Relaxed structures from a DFT study of these cases:
- tetrakis(dimethylamido)molybdenum adsorbed on amorphous WO3 with 4.1 OH per nm² (a model of tungsten's native oxide)
- the reaction O-H* + Mo(NMe2)4 → O-Mo(NMe2)3* + HNMe2 (Mo(NMe2)4 = tetrakis(dimethylamido)molybdenum) on amorphous WO3 with 4.1 OH per nm² (a model of tungsten's native oxide)
- the reaction Mo(NMe2)4 → Mo(NMe2)3* + NMe2* (Mo(NMe2)4 = tetrakis(dimethylamido)molybdenum) on amorphous WO3 with 4.1 OH per nm² (a model of tungsten's native oxide)

They can include metastable forms and reference structures, such as a clean host or a free molecule. Learned potentials proposed many of the starting structures, and made any amorphous part.

A slab (C6H23MoN3O75W24), relaxed in r2SCAN+rVV10 with the first 41 atoms held:
132
Lattice="13 0 0 -6.5 11.2583 0 0 0 32.5" pbc="T T F"
O 9.265 6.312 6
O 4.03 7.802 6.834
O 5.082 1.396 6.901
O 6.802 7.093 6.996
W 8.525 6.497 7.505
O 9.619 2.319 7.848
W 5.19 7.299 7.954
O -4.59 11.031 8.09
O 8.461 4.839 8.161
O -3.351 7.589 8.39
W 5.209 1.922 8.495
O -0.436 8.037 8.541
O 4.078 3.421 8.591
O 6.772 2.964 8.651
O 0 2.267 8.779
O 4.562 5.848 8.786
O 1.914 5.646 9.039
W 8.707 3.062 9.056
O 5.324 8.605 9.173
O 6.236 0.538 9.312
O -2.498 9.728 9.434
O 3.776 1.086 9.534
O 7.17 6.813 9.628
W -1.751 8.041 9.59
W 3.144 4.679 9.686
W -3.952 10.958 9.659
O -5.116 9.355 10.006
O -2.032 6.262 10.066
O 8.383 1.628 10.191
O 9.856 3.882 10.182
O 2.038 3.284 10.321
W 0.402 2.379 10.408
O 1.269 0.734 10.642
W 6.707 8.163 10.662
O -0.513 4.042 10.75
W 7.045 0.512 11.014
O 11.819 1.503 11.228
O 2.555 7.682 11.188
O 1.342 10.29 11.179
O 3.686 5.254 11.291
O -0.996 8.367 11.286
O 5.68 9.836 11.315
W -1.941 4.91 11.485
O 5.257 7.299 11.634
O 5.373 0.189 11.744
O -3.505 10.411 11.79
O 9.2 5.725 12.006
O 7.704 7.872 12.211
W 5.106 11.237 12.2
W 3.577 7.036 12.362
O 7.232 1.686 12.507
O -1.016 6.121 12.458
O 3.247 1.689 12.681
O 3.456 10.986 12.666
O 10.637 3.759 12.777
O 0.595 2.835 12.924
W 3.896 0.141 12.961
W -0.734 8.142 13.166
W 8.75 6.77 13.364
O -2.749 7.714 13.367
O 0.985 8.636 13.378
O 2.366 5.986 13.474
O 3.556 8.432 13.583
O -1.383 9.69 13.648
O 6.086 11.233 13.696
O 4.635 5.839 14.122
O 7.21 5.868 14.06
O 5.328 0.916 14.245
W 6.814 1.909 14.322
O 8.598 2.905 14.348
O 7.949 0.004 14.412
O 6.042 3.472 14.428
W 2.378 9.752 14.47
W 0.666 3.281 14.597
O -3.696 10.898 14.552
O 9.655 5.531 14.65
O 10.891 1.779 14.785
O 2.553 3.508 14.797
O -0.648 7.155 14.842
W 10.089 3.745 14.889
O -0.971 4.07 14.862
O 8.211 8.191 14.869
H -1.455 6.636 14.996
W 3.058 5.314 15.11
O 3.931 10.416 15.312
H 0.434 5.858 15.358
W 11.801 0.465 15.536
O 1.057 5.105 15.527
W 6.079 5.474 15.477
O 0.399 1.816 15.585
W -4.627 9.78 15.636
O 1.743 8.99 15.892
O 6.73 10.444 16.109
O 7.145 1.757 16.234
O 4.414 4.7 16.214
O 2.853 6.755 16.24
H 2.23 7.531 16.159
O 6.082 6.95 16.327
H 7.853 1.151 16.48
H 7.297 3.533 16.597
O 9.982 3.591 16.598
O 7.153 4.504 16.645
O -3.753 9.567 17.086
O 11.297 0.767 17.292
H 4.675 8.351 17.55
H 3.191 9.294 17.747
C 3.989 8.769 18.291
H 7.42 2.111 18.597
H 0.365 10.95 18.641
H 9.091 2.604 18.827
H -0.848 2.691 18.786
H 3.521 7.951 18.848
Mo 10.586 0.194 18.925
H 6.631 8.947 18.873
N 8.715 0.547 19.157
C 8.307 1.949 19.216
N 4.685 9.687 19.191
H 1.516 9.842 19.408
C 1.139 10.864 19.412
C 5.955 9.192 19.698
C -0.859 2.546 19.865
N 11.504 1.278 20.198
H 8.072 2.235 20.248
H 0.173 2.559 20.235
H -1.395 3.384 20.326
H 5.788 8.281 20.282
H 6.421 9.944 20.332
H 0.676 11.063 20.386
C 11.404 1.052 21.63
H 10.935 0.088 21.831
H -0.598 1.052 22.086
H 10.813 1.838 22.117

A slab (C8H30MoN4O75W24), relaxed in r2SCAN+rVV10 with the first 41 atoms held:
142
Lattice="13 0 0 -6.5 11.2583 0 0 0 32.5" pbc="T T F"
O 9.265 6.312 6
O 4.03 7.802 6.834
O 5.083 1.396 6.901
O 6.802 7.093 6.996
W 8.525 6.497 7.505
O 9.619 2.319 7.848
W 5.19 7.299 7.954
O -4.59 11.031 8.09
O 8.461 4.839 8.161
O -3.351 7.589 8.39
W 5.209 1.922 8.495
O -0.436 8.037 8.541
O 4.078 3.421 8.591
O 6.772 2.964 8.651
O 0 2.267 8.779
O 4.562 5.848 8.786
O 1.914 5.646 9.039
W 8.707 3.062 9.056
O 5.324 8.605 9.173
O 6.236 0.538 9.312
O -2.498 9.727 9.434
O 3.776 1.086 9.534
O 7.17 6.813 9.628
W -1.751 8.041 9.59
W 3.143 4.679 9.686
W -3.952 10.958 9.659
O -5.116 9.355 10.006
O -2.032 6.262 10.066
O 8.383 1.628 10.191
O 9.856 3.882 10.182
O 2.038 3.284 10.321
W 0.402 2.379 10.408
O 1.269 0.734 10.642
W 6.707 8.163 10.662
O -0.513 4.042 10.75
W 7.045 0.512 11.014
O 11.819 1.503 11.228
O 2.555 7.682 11.188
O 1.342 10.29 11.179
O 3.686 5.254 11.291
O -0.996 8.367 11.286
O 5.692 9.832 11.336
W -1.933 4.945 11.45
O 5.272 7.296 11.653
O 5.401 0.178 11.783
O -3.481 10.385 11.751
O 9.272 5.694 12.054
O 7.738 7.825 12.194
W 5.137 11.243 12.226
W 3.587 7.02 12.342
O -0.979 6.099 12.435
O 7.253 1.711 12.518
O 3.252 1.664 12.676
O 3.482 10.957 12.726
O 10.68 3.699 12.792
O 0.684 2.871 12.857
W 3.85 0.099 12.976
W -0.692 8.178 13.168
O -2.674 7.683 13.343
W 8.781 6.821 13.376
O 1.016 8.718 13.36
O 2.456 5.991 13.542
O 3.583 8.423 13.591
O -1.369 9.698 13.705
O 6.14 11.239 13.676
O 4.752 5.803 14.203
O 7.303 5.885 14.173
O 5.311 0.929 14.266
W 6.845 1.825 14.324
O 7.954 0.03 14.418
O 8.64 2.897 14.373
W 2.472 9.79 14.426
O -3.814 10.829 14.449
W 0.763 3.303 14.533
O 6.124 3.448 14.516
O 9.747 5.45 14.644
O 10.982 1.795 14.699
W 10.198 3.692 14.667
O 2.661 3.511 14.764
O -0.839 4.132 14.783
O -0.566 7.15 14.809
O -4.661 8.246 14.795
H -1.3 6.517 14.883
W 3.162 5.295 15.167
O 4.018 10.511 15.317
O 0.491 1.826 15.488
W 6.182 5.309 15.514
H 0.566 5.817 15.476
W 11.872 0.517 15.64
O 1.177 5.06 15.612
W -4.513 9.724 15.79
O 1.894 9.025 15.864
O 6.881 10.55 16.123
H 2.367 7.55 16.167
O 7.186 1.706 16.258
O 4.485 4.64 16.296
O 2.946 6.746 16.284
H 7.866 1.076 16.519
H 3.101 1.001 16.57
H 7.414 3.34 16.57
O 10.243 3.524 16.56
O 7.3 4.325 16.629
O 6.255 6.708 16.585
H 4.812 0.574 16.695
H 4.756 8.793 16.902
N -3.014 10.209 16.909
H 10.696 2.785 17.003
C 3.814 0.358 17.089
H -1.066 9.474 17.121
O 11.497 1.018 17.247
H -2.348 8.269 17.34
O -4.801 8.431 17.302
C -2.069 9.304 17.528
H 3.346 8.559 17.93
C 4.382 8.904 17.919
H 3.793 0.607 18.157
H 4.396 9.966 18.194
Mo 6.998 7.64 18.411
H 9.027 4.7 18.5
H -2.038 9.468 18.614
N 5.177 8.114 18.835
H 6.67 3.946 18.952
H 5.439 5.209 19.083
N 7.42 5.902 19.105
H -3.521 6.29 19.141
H -5.777 10.37 19.059
C 8.791 5.451 19.26
C 6.423 4.897 19.431
H -4.193 10.334 19.841
C -5.234 9.992 19.93
N 7.702 8.546 19.999
H 3.621 7.729 20.176
C 4.653 8.099 20.184
H 8.945 5.01 20.254
H 6.39 4.74 20.518
H 4.65 9.109 20.617
H 5.245 7.448 20.827
H -5.664 10.454 20.828
C 8.208 8.036 21.249
H 8.082 6.957 21.304
H -3.724 8.27 21.372
H 7.681 8.491 22.1

A slab (C8H30MoN4O75W24), relaxed in r2SCAN+rVV10 with the first 41 atoms held:
142
Lattice="13 0 0 -6.5 11.2583 0 0 0 32.5" pbc="T T F"
O 9.265 6.312 6
O 4.03 7.802 6.834
O 5.083 1.396 6.901
O 6.802 7.093 6.996
W 8.525 6.497 7.505
O 9.619 2.319 7.848
W 5.19 7.299 7.954
O -4.59 11.031 8.09
O 8.461 4.839 8.161
O -3.351 7.589 8.39
W 5.209 1.922 8.495
O -0.436 8.037 8.541
O 4.078 3.421 8.591
O 6.772 2.964 8.651
O 0 2.267 8.779
O 4.562 5.848 8.786
O 1.914 5.646 9.039
W 8.707 3.062 9.056
O 5.324 8.605 9.173
O 6.236 0.538 9.312
O -2.498 9.727 9.434
O 3.776 1.086 9.534
O 7.17 6.813 9.628
W -1.751 8.041 9.59
W 3.143 4.679 9.686
W -3.952 10.958 9.659
O -5.116 9.355 10.006
O -2.032 6.262 10.066
O 8.383 1.628 10.191
O 9.856 3.882 10.182
O 2.038 3.284 10.321
W 0.402 2.379 10.408
O 1.269 0.734 10.642
W 6.707 8.163 10.662
O -0.513 4.042 10.75
W 7.045 0.512 11.014
O 11.819 1.503 11.228
O 2.555 7.682 11.188
O 1.342 10.29 11.179
O 3.686 5.254 11.291
O -0.996 8.367 11.286
O 5.698 9.844 11.325
W -1.926 4.94 11.443
O 5.291 7.311 11.65
O 5.393 0.186 11.781
O -3.482 10.375 11.757
O 9.249 5.7 12.055
O 7.757 7.853 12.198
W 5.143 11.244 12.229
W 3.589 7.001 12.327
O -0.979 6.103 12.431
O 7.265 1.696 12.52
O 3.223 1.634 12.718
O 3.49 10.961 12.736
O 10.665 3.729 12.796
O 0.69 2.884 12.859
W 3.859 0.078 12.981
W -0.688 8.165 13.167
W 8.77 6.823 13.367
O -2.68 7.675 13.353
O 1.013 8.698 13.365
O 2.456 6.012 13.57
O 3.573 8.418 13.591
O -1.366 9.687 13.696
O 6.151 11.245 13.678
O 7.293 5.877 14.146
O 4.752 5.817 14.207
O 5.318 0.916 14.269
W 6.854 1.803 14.33
O 7.957 0.013 14.427
O 8.661 2.896 14.376
W 2.491 9.766 14.426
W 0.771 3.302 14.539
O 6.15 3.431 14.508
O -3.784 10.771 14.474
O 10.992 1.801 14.697
W 10.193 3.721 14.688
O 9.74 5.473 14.664
O 2.662 3.504 14.789
O -0.849 4.112 14.79
O -0.572 7.144 14.814
O -4.69 8.247 14.777
H -1.331 6.547 14.914
W 3.165 5.3 15.167
O 4.044 10.507 15.33
H 0.555 5.823 15.441
O 0.503 1.817 15.487
W 6.186 5.316 15.524
W 11.858 0.53 15.63
O 1.167 5.067 15.591
W -4.526 9.708 15.814
O 1.94 8.996 15.871
O 6.892 10.539 16.108
H 2.41 7.529 16.202
O 7.194 1.705 16.263
O 4.517 4.625 16.281
O 2.957 6.705 16.345
H 7.843 1.047 16.534
H 2.989 1.074 16.477
H 4.706 0.682 16.645
H 7.438 3.345 16.556
O 10.24 3.525 16.569
O 7.324 4.329 16.616
O 6.276 6.709 16.586
H 4.762 8.722 16.927
C 3.708 0.484 17.046
H 10.696 2.794 17.021
N -3.102 10.319 16.99
O 11.501 1.014 17.247
O -4.755 8.393 17.248
H -1.147 9.632 17.302
H -2.426 8.454 17.666
C -2.153 9.506 17.719
C 4.405 8.893 17.941
H 3.379 8.523 18.003
H 3.677 0.818 18.091
H 4.396 9.971 18.144
Mo 7.042 7.679 18.467
H 8.719 4.555 18.643
H 6.304 4.068 18.727
H -2.125 9.81 18.775
N 5.242 8.195 18.896
H 5.187 5.391 19.084
H -5.946 10.408 19.098
N 7.216 5.908 19.222
H 9.309 6.093 19.284
C 6.139 4.943 19.363
C 8.537 5.329 19.395
H -4.286 10.519 19.69
C -5.276 10.09 19.902
N 7.789 8.644 19.988
H 3.71 7.876 20.28
C 4.734 8.264 20.252
H 6.086 4.607 20.407
H 8.636 4.883 20.394
H 4.711 9.303 20.609
H -5.637 10.525 20.843
H 5.352 7.674 20.926
H -3.356 8.398 20.969
C -4.427 8.188 21.108
H 8.446 7.118 21.253
H -4.739 8.702 22.027
